Simulation summary

HSE06 hybrid DFT predicts that Sn-site Mo in rutile SnO2 (charge 0, spin 1, about C2h symmetry, nucleus: Sn with 6 O at 2.06 to 2.07 Å, 3.72 Å from the atom with the most spin, mean of 2 alike) (remark: the isotropic part lacks core polarization) has a principal ¹¹⁹Sn hyperfine value (smallest in size) of -81.7 MHz, a principal ¹¹⁹Sn hyperfine value (middle in size) of -81.7 MHz and a principal ¹¹⁹Sn hyperfine value (largest in size) of -88.6 MHz.